compound; space group; case; theory; remark; result
rhombohedral LaInS2; R-3m; -; PET-OMAD-S (machine-learned potential); -; volume 27.1 Å³ per atom
tetragonal Gd5AsSb4; I4/mmm; with the lattice vectors of Y5AsSb4; DFT-PBEsol; -; "density of states within about 0.2 eV of the Fermi level 0.146 states/eV per atom; spin polarisation near the Fermi level 17.19 %; largest spin moment on one atom 6.794 μB"
hexagonal Pt3Pd3GeSi2; P-62m; -; DFT-PBEsol; without LO-TO splitting; highest zone-center phonon 393 cm⁻¹
rhombohedral SnSi3; R-3m; -; SCAN+rVV10; -; computed band gap 0.34 eV
Ti2ZnN; P63/mmc; -; DFT-HSE06; -; volume 13.0 Å³ per atom
orthorhombic BaCaNi2Ru2Ge4; C222; -; DFT-HSE06; -; "density of states within about 0.4 eV of the Fermi level 0.282 states/eV per atom; highest zone-centre vibration of the computed cell 286.1 cm⁻¹; energy of mixing from CaNiRuGe2 and BaNiRuGe2 in the I-4m2 structure 41.40 meV/atom"
rhombohedral SnGe9; R3m; -; DFT-r2SCAN; -; "lattice constant a 4.081 Å; lattice constant c 50.02 Å; density 5.334 g/cm³; mean distance to the nearest neighbour 2.472 Å"
orthorhombic AgZn2AlSe2S2; Fmm2; -; r2SCAN+D3(BJ); -; formation energy -0.87 eV per atom
rhombohedral Sc2InAlN4; R3m; -; PET-OMAD-S (machine-learned potential); -; bulk modulus 204 GPa
tetragonal Ba5Bi2OSe; P4/mmm; -; DFT-PBEsol; without LO-TO splitting; highest zone-center phonon 214 cm⁻¹
Cs3KLi2P2; Pm; +2.25% shear strain between [001] and [010]; DFT-r2SCAN; -; "energy relative to the unstrained cell 0.430 meV/atom; shear stress 0.182 GPa"
trigonal SrGeTeO6; P312; -; r2SCAN+D3(BJ)-ATM; -; "lowest optical phonon at the zone centre (negative if imaginary) 129.6 cm⁻¹; mean electronic relative permittivity 3.227; long-wavelength refractive index (mean over directions) 1.796; birefringence (extraordinary less ordinary index) -0.154"